Simulation summary

At the PBEsol+D3(BJ) level, Au2Ag2SnBi in Cmcm shows a N(E) within ~0.4 eV of E$_{F}$ of 0.356 states/eV per atom. According to DFT (PBEsol), Mn$_{6}$C$_{2}$O in P4$_{2}$/mnm has a N(E) within ~0.4 eV of E$_{F}$ of 0.908 states/eV per atom, a spin polarisation near the Fermi level of 3.80 % and a largest local spin magnetic moment μ$_{spin}$ of 1.992 μB. According to mBEEF, CoHfSi in Pnma (applied [001]–[100] shear of +1.8%) has a N(E) within ~0.4 eV of E$_{F}$ of 0.646 states/eV per atom. At the DFT-LDA level, ZrTi$_{3}$S$_{3}$Se$_{5}$ in Cm (remark: doubtful: the average over energy may be far from the value at the Fermi level itself, and can even change the other way) shows a N(E) within ~0.4 eV of E$_{F}$ of 0.335 states/eV per atom. According to TM, Pd$_{2}$Pt$_{3}$Co$_{2}$ in C2/m (treated as non-magnetic) has a N(E) within ~0.4 eV of E$_{F}$ of 1.893 states/eV per atom. According to DFT (PBEsol), Al$_{3}$Ni$_{2}$Pt in P4/mmm (with the lattice vectors of MnNi$_{2}$Al$_{3}$) has a N(E) within ~0.4 eV of E$_{F}$ of 0.393 states/eV per atom. According to HSE06 hybrid DFT, Pt$_{3}$PdSi$_{4}$ in Cm has a N(E) within ~0.4 eV of E$_{F}$ of 0.202 states/eV per atom. According to HISS, Sn$_{8}$PdAgNi$_{4}$ in C2/m ((001) plane strained biaxially by -2%) has a N(E) within ~0.4 eV of E$_{F}$ of 0.244 states/eV per atom, an elastic strain energy of 9.314 meV/atom and an average of the two in-plane principal stresses (tension taken as positive) of -3.926 GPa.